When a single Ca interstitial in amorphous sp² BN (q = +2, midgap Fermi level, mean over the most stable site in each supercell) is calculated with HSE06 on r2SCAN geometries (remark: not checked against measurements; the glass is a bond-switching model; the glass settled further in some cells; this method may prefer other sites), the formation energy with μ_Ca set to the energy of an isolated Ca atom is -3.71 eV.

When an O atom (bonded to 2 In and 2 Zn; 2.94 Å from the defect) at an O vacancy holding one H (charge +1; as H on metal; the missing O was bonded to 2 In and 2 Zn; nearest metals Zn at 2.0 Å, In at 2.2 Å, In at 2.2 Å, Zn at 2.5 Å and Zn at 3.5 Å) in amorphous In-Ga-Zn oxide (In:Ga:Zn = 2:1:1) is calculated with r²SCAN (remark: not checked against measurements; a learned potential made the glass; without the cell's charged background, about 0.2 eV higher per unit of positive charge; with the core hole its sign may differ), the O 1s binding energy shift in the initial-state approximation, relative to the O mean in the pristine film is 0.36 eV and the initial-state oxygen 1s core-electron binding energy minus that of the same atom without the defect is 0.14 eV.

When a single vacancy paired with a substitutional In dopant (V_Si–In_Si) in diamond cubic silicon (space group Fd-3m) (charge -1, spin 1, about D3d symmetry, nucleus: Si with 4 Si at 2.35 to 2.36 Å, 3.91 Å from the atom with the most spin, mean of 12 alike) is calculated with HSE (remark: rough, as it's sensitive to the k-mesh; the isotropic part lacks core polarization), the isotropic hyperfine interaction with the ²⁹Si nucleus is -4.96 MHz and the anisotropic part b of the silicon-29 hyperfine interaction (where A∥ = a + 2b) is -1.30 MHz.

We ran RPBE//rev-vdW-DF2 on the reaction N2O* → NO* + N* on Co(0001) (remark: the reactant is unbound in this method, so this means little) and found that its energy barrier for the surface reaction from the adsorbed initial state is 0.38 eV.

When interstitial N paired with P on the C site (N_i–P_C) in 4H-silicon carbide (lowest-energy configuration for each charge state) is calculated with HSE (remark: the pair may not be bound; not checked against measurements), the ΔE_form at ε_vol = -1.5% (hydrostatic), q = +2, EF at VBM is 397 meV, the ΔE_form at ε_vol = +1.5% (hydrostatic), q = +2, EF at VBM is -387 meV, the change in defect formation energy at -2% biaxial strain in the (001) plane for charge state +2, with the Fermi level at the VBM is 1502 meV, the change in defect formation energy at +2% biaxial strain in the (001) plane for charge state +2, with the Fermi level at the VBM is -1149 meV, the ΔE_form (-1% strain, uniaxial stress ∥ [100], q = +2, EF at VBM, most stable orientation) is 301 meV and the ΔE_form (+1% strain, uniaxial stress ∥ [100], q = +2, EF at VBM, most stable orientation) is -254 meV.

We ran transition-state theory on RPBE-D3(0) on r2SCAN+rVV10 geometries on a free-standing porous h-BN monolayer (one six-atom ring missing, 6 edge atoms capped with one H each) interacting with a single O2 molecule (remark: not checked against measurements; the molecule can also react with the sheet; rough, by a factor of ten or more; no tunnelling) and found that its log10 of the permeation rate per pore in s⁻¹ from the gas at 1 bar and 25 °C is -10.2 and its log10 of the permeation rate per pore in s⁻¹ from the gas at 1 bar and 400 °C is -1.5.

When AlMe2Cl adsorbed on α-cristobalite SiO2(101) with 4.9 Cl per nm² (associative (non-dissociative) adsorption at 0.61 nm⁻²) is calculated with RPA@PBEsol//r2SCAN+rVV10 (remark: not checked against measurements; counts from the monomer, though the vapour can be largely dimers; at best metastable, as a reacted form is lower in r2SCAN+rVV10), the energy of adsorption, negative when adsorption is favorable is -0.34 eV.

We ran RPBE//rev-vdW-DF2 on the reaction MoCp(CO)* → Mo(CO)* + (Cp)* on Mo(321) (remark: the barrier may be far too high, as the path may not begin at the reactant's lowest pose; DFT didn't follow the whole path) and found that its energy barrier for the surface reaction from the adsorbed initial state is 1.18 eV.

We ran LAK on Rh7B3 (space group P63mc) (after r2SCAN structural relaxation) and found that its average carrier speed at the Fermi level is 1.82 ×10⁵ m/s.

We ran GGA-PBEsol on the Al adatom on Al-terminated Os2Al3-type Ru2Al3(101) (ideal cut, lowest-energy termination) (remark: the same calculation in r2SCAN missed its lab check on pure metals' adatoms; this ideal face wouldn't be stable in equilibrium; uses lower magnetic states in which it wasn't relaxed) and found that its migration barrier along [010] is 1.04 eV.

We ran r2SCAN+rVV10 on the band of the O-H stretch of hydrogen-bonded OH2 bonded to Zr (3 modes per cell) on hydroxylated m-ZrO2(-111) with 2.3 terminal OH, 2.3 bridging OH and 2.3 adsorbed H2O per nm² (computational cell 1.3 nm² in area) (remark: such values missed their lab check in r2SCAN+rVV10; rough for a hydrogen-bonded group) and found that its fundamental frequency in the Morse oscillator model is 2578 1/cm.

When bis(cyclopentadienyl)cobalt adsorbed on a-Al2O3 with a surface OH coverage of 7.2 per nm² (1.11 nm² of surface per supercell) is calculated with optB88-vdW//r2SCAN+rVV10 (remark: not checked against measurements; one patch of a glass that a learned potential made; the slab has a lower form), the molecular adsorption energy (negative if bound) is -1.02 eV.

When SrPdIn (space group Pnma) (r²SCAN meta-GGA geometry, axes labelled c, a, b from longest to shortest) is calculated with LAK, the specific Sharvin conductance, (001) plane is 0.255 ×10¹⁵ S/m², the specific Sharvin conductance, (100) plane is 0.299 ×10¹⁵ S/m², the specific Sharvin conductance, (010) plane is 0.504 ×10¹⁵ S/m², the specific Sharvin conductance, (110) plane is 0.485 ×10¹⁵ S/m², the specific Sharvin conductance, (101) plane is 0.290 ×10¹⁵ S/m² and the specific Sharvin conductance, (011) plane is 0.463 ×10¹⁵ S/m².

We ran r²SCAN on interstitial Ru (Ru_i) in bixbyite yttria and found that its QTAIM charge of the Ru atom with the defect in the +5 charge state is 1.92 e, its QTAIM charge of the Ru atom with the defect in the +4 charge state is 1.61 e, its QTAIM charge of the Ru atom with the defect in the +3 charge state is 1.28 e, its QTAIM charge of the Ru atom with the defect in the +2 charge state is 0.88 e, its QTAIM charge of the Ru atom with the defect in the +1 charge state is 0.49 e and its QTAIM charge of the Ru atom with the defect in the 0 charge state is 0.09 e.

When interstitial F paired with a substitutional C dopant (F_i–C_Ge) in germanium-I (at the measured lattice, charge -1, atom: C with 4 Ge at 2.08 to 2.13 Å and 1 F at 2.67 Å, part of the defect) is calculated with HSE06 ΔSCF on r2SCAN geometries (remark: such values missed their lab check; one k-point can split like atoms by about 0.3 eV), the C 1s binding energy minus that of carbon substituting for germanium in charge state 0 is -0.42 eV.

We ran r2SCAN on r2SCAN+rVV10 geometries on a surface Si atom (bonded to 4 Co and 3 Si, and to W of the adsorbate; 1.6 Å below the adsorbate-free surface's top heavy atom) beside reacted WCl5 (split into Cl2W (on Co and Si), 2 × Cl (on Si) and Cl (on Co and Si)) on clean Si-Co-Si trilayer-terminated CoSi2(111) (surface concentration Γ = 0.91 nm⁻²) (remark: other products may be lower) and found that its atoms-in-molecules (AIM) charge on Si in the ground state is 0.50 e and its atoms-in-molecules (AIM) charge on Si with the core vacancy present and its charge counted is -0.51 e.